Computed values

| Compound | Case | Method | Remark | Result |
|---|---|---|---|---|
| free-standing (110) slab of cubic (Fm-3m) ZrO₂ with 8 cation layers | with 3 adsorbed H₂O per face in a 36 Å² surface unit cell | r2SCAN+rVV10 | not checked against measurements; the film left that phase as it relaxed, and what it became depends on the search | surface excess energy per unit area relative to the parent crystal and gaseous H₂O at 0 K, averaged over both sides -0.566 J m⁻²; energy measured from the monoclinic (P21/c) bulk and a reservoir of free H₂O at 0 K -22.9 meV per cation |
| unsupported 8-cation-layer (011) slab cleaved from ferroelectric o-Hf₀.₅Zr₀.₅O₂ (Pca21) | clean slab, biaxial strain of -1.5%, polar axis along c, alternating Hf/Zr layers | LDA on r2SCAN+rVV10 geometries | not checked against measurements; includes the effect of the field from its faces' net charge; it may have no barrier to the lower form; only metastable | slab excess energy over the equally strained bulk, divided by the combined area of both faces 1.940 J m⁻²; relative energy (unstrained monoclinic P21/c bulk taken as zero) 590.8 meV per cation |